Computed values

| compound | symmetry | system | theory | remark | substitutional energy [eV] |
|---|---|---|---|---|---|
| B2 CoFe | - | Ti_Co, 1 in every 16 substituted | optPBE-vdW | doubtful: it includes the strain energy of another functional's geometry | -0.35 |
| Ti3CuAl2 | P2/m | Mn substituting for Cu, 1 in 4 | LDA | doubtful: it includes the strain energy of another functional's geometry | 0.19 |
| silver copper aluminum telluride AgCuAl2Te4 | I-4 | S_Te, 1 in every 16 substituted | LDA | doubtful: it includes the strain energy of another functional's geometry | -0.84 |
| tantalum rhenium sulfide TaReS4 | P-1 | Cl_S (site 3 of 4), 1 in every 24 substituted | SevenNet-l3i5 (machine-learned potential) | doubtful: it includes the strain energy of another functional's geometry | -0.28 |
| calcium scandium gold selenide CaScAuSe3 | P21/m | Ag_Ca, 1 in every 4 substituted | HSE | - | 4.14 |
| In2Si2O7 (indium disilicate) | Fd-3m | Ga_In, 1 in every 8 substituted | MACE-MPA-0 (machine-learned potential) | - | -0.49 |
| rhombohedral Ba2BiTaO6 | - | Na_Ta, 1 in every 4 substituted | GAM | doubtful: it includes the strain energy of another functional's geometry | 8.03 |
| tetragonal SrCuO2 | - | Na_Sr, 1 in every 8 substituted | HSE | doubtful | 3.84 |
| Nb5Sn intermetallic | C2/m | Sb_Sn, 1 in every 4 substituted | r2SCAN+SOC | doubtful: it includes the strain energy of another functional's geometry | -0.23 |
| Rb2ZrCl2I4 | C2/m | Hf_Zr, 1 in every 4 substituted | HSE | - | 0.02 |
| rocksalt lead telluride | - | Sn_Te, 1 in every 16 substituted | r²SCAN | doubtful | 2.29 |
| BaMgCu2 intermetallic | P63/mmc | Ag_Cu, 1 in every 16 substituted | MACE-MPA-0 (machine-learned potential) | - | -0.28 |
| yttrium germanide Y5Ge3 | P63/mcm | Ca_Y (8-fold site), 1 in every 20 substituted | PET-OMAD-S (machine-learned potential) | - | 0.40 |
| ordered PbS0.875Se0.125 | Cmmm | P_S (site 2 of 3), 1 in every 14 substituted | r²SCAN | - | 1.99 |
| niobium vanadium molybdenum boride NbVMo2B4 | Amm2 | Ga_B (site 1 of 3), 1 in every 12 substituted | MACE-MPA-0 (machine-learned potential) | - | 2.73 |
| LaYPt2 intermetallic | Amm2 | Zr_La, 1 in every 6 substituted | PET-OMAD-S (machine-learned potential) | - | 0.40 |